Simulation summary

With DFT (PBEsol), we obtain for trigonal magnesium zinc oxide (MgZn2O3) (space group P3m1, no. 156) (remark: doubtful) an ε∞ (isotropic average) of 4.313 and a n_avg (long-wavelength limit, mean over directions) of 2.077.
Calculations on orthorhombic sodium silver chloride (NaAgCl2) (space group Pmmn, no. 59) with r2SCAN meta-GGA yield an ε∞ (isotropic average) of 3.329 and a n_avg (long-wavelength limit, mean over directions) of 1.825.
Calculations on ScGaAl2N4 (space group Pm) with r2SCAN meta-GGA yield an ε∞ (isotropic average) of 5.113 and a n_avg (long-wavelength limit, mean over directions) of 2.261.
With DFT-LDA, we obtain for CsK2Cl3 (space group C2/m) an ε∞ (isotropic average) of 2.939 and a n_avg (long-wavelength limit, mean over directions) of 1.714.
With DFT (PBEsol), we obtain for rhombohedral ordered KO3Br0.5Cl0.5 (space group R3m, no. 160) an ε∞ (isotropic average) of 2.663, a n_avg (long-wavelength limit, mean over directions) of 1.632 and an optical birefringence (extraordinary minus ordinary) of -0.135.
When AlAs (F-43m) is measured, the electronic permittivity is 8.48 (zincblende) and the refractive index is 2.95 (at 850 nm). Calculations on zinc-blende AlAs (space group F-43m) with DFT (PBEsol) yield an ε∞ (isotropic average) of 9.592, a n_avg (long-wavelength limit, mean over directions) of 3.097 and an optical birefringence (extraordinary minus ordinary) of 0.000.
With DFT (PBEsol), we obtain for tetragonal ordered Cs0.25Rb0.75Br0.5I0.5 (space group I4mm, no. 107) an ε∞ (isotropic average) of 3.240, a n_avg (long-wavelength limit, mean over directions) of 1.800 and an optical birefringence (extraordinary minus ordinary) of -0.009.
Calculations on KRb3H4 (space group Pm-3m) with DFT (PBEsol) yield an ε∞ (isotropic average) of 2.933, a n_avg (long-wavelength limit, mean over directions) of 1.712 and an optical birefringence (extraordinary minus ordinary) of 0.000.
With DFT (PBEsol), we obtain for cubic ordered BeTe0.25Se0.75 (space group P-43m, no. 215) an ε∞ (isotropic average) of 6.535, a n_avg (long-wavelength limit, mean over directions) of 2.556 and an optical birefringence (extraordinary minus ordinary) of 0.000.
With PBE+D3(BJ), we obtain for Mg4I7Br (space group P3m1) an ε∞ (isotropic average) of 4.236, a n_avg (long-wavelength limit, mean over directions) of 2.058 and an optical birefringence (extraordinary minus ordinary) of -0.114.
Calculations on orthorhombic ordered GaP0.5As0.5 (space group Pmc21, no. 26) with DFT (PBEsol) (remark: doubtful) yield an ε∞ (isotropic average) of 11.69 and a n_avg (long-wavelength limit, mean over directions) of 3.419.
With DFT-LDA, we obtain for orthorhombic Al3AsSb2 (space group Imm2, no. 44) (remark: doubtful) an ε∞ (isotropic average) of 11.33.
Calculations on GaBAl2N2P2 (space group Pm) with DFT (PBEsol) (remark: doubtful) yield an ε∞ (isotropic average) of 9.194 and a n_avg (long-wavelength limit, mean over directions) of 3.032.
With DFT (PBEsol), we obtain for trigonal Mg3Zn2CdS3Se3 (space group P31m, no. 157) an ε∞ (isotropic average) of 5.586 and a n_avg (long-wavelength limit, mean over directions) of 2.363.
With r2SCAN meta-GGA, we obtain for monoclinic Na3Y3Se5S (space group Cm, no. 8) an ε∞ (isotropic average) of 5.256 and a n_avg (long-wavelength limit, mean over directions) of 2.293.
Measurements on LiTaO3 (R3c) find an electronic permittivity of 4.497 (single crystal, in the basal plane, 300 K, polarized infrared reflectivity), a refractive index of 2.18 (at 633 nm, zero field) and a size of the birefringence of 0.002 (at 632.8 nm). Calculations on ilmenite-type lithium metatantalate (space group R-3, no. 148) with r2SCAN meta-GGA yield an ε∞ (isotropic average) of 3.876, a n_avg (long-wavelength limit, mean over directions) of 1.969 and an optical birefringence (extraordinary minus ordinary) of -0.324.